AlCuLi4Ge2 (No. 122) | GGA-PBE | net magnetic moment μ 0.00 μB per atom
SbBr3 (antimony(III) bromide) (No. 161) | r²SCAN | crystal density 3.85 g/cm3 | cohesive energy 2.30 eV atom⁻¹ [experiment: SbBr3 (phase not stated): density = 4.3 g/cm³ (298 K), cohesive energy = 2.25 eV per atom (heats of formation)]